Calculated properties

Tungsten replacing mercury (W_Hg) in tiemannite (mercury(II) selenide) (1/16 substitution) was studied in HSEsol (remark: doubtful: the moment doesn't fit the electron count, so bands are partly filled on this k-mesh), where its computed HOMO-LUMO energy gap ΔEHL equals 0.000 eV, its total magnetization of the cell equals 1.75 Bohr magnetons and its maximum site-projected spin moment equals 1.259 Bohr magnetons.
Antimony replacing bismuth (Sb_Bi) in trigonal GeBiTe3 (No. 162) (1/6 substitution) was studied in rVV10, where its computed HOMO-LUMO energy gap ΔEHL equals 0.000 eV.
W substituting for Cu in CuPN2 (I-42d) (1 in 8) was studied in r²SCAN, where its computed HOMO-LUMO energy gap ΔEHL equals 0.000 eV.
triclinic copper silicofluoride (No. 2) was studied in PBEsol+D3, where its computed HOMO-LUMO energy gap ΔEHL equals 0.244 eV.
Cl substituting for Se (site 2 of 2) in Cd2SSe (P-1) (1 in 9) was studied in GGA-PBEsol, where its computed HOMO-LUMO energy gap ΔEHL equals 0.000 eV.
Within TASK, a neutral vacant oxygen site (Va_O) (6-fold site) in oxide argyrodite Li6PO5Br (supercell size: 52 atoms) is found to have a computed HOMO-LUMO energy gap ΔEHL of 4.097 eV.
Within PBE0, a neutral vacant silicon site (Va_Si) in monoclinic MgZrSi2O7 (No. 5) (supercell size: 33 atoms) is found to have a computed HOMO-LUMO energy gap ΔEHL of 3.270 eV, a total magnetization of the cell of 4 Bohr magnetons and a maximum site-projected spin moment of 0.749 Bohr magnetons.
Within vdW-DF2, C substituting for S in TiS2 (I41/amd) (1 in 16) is found to have a computed HOMO-LUMO energy gap ΔEHL of 0.000 eV.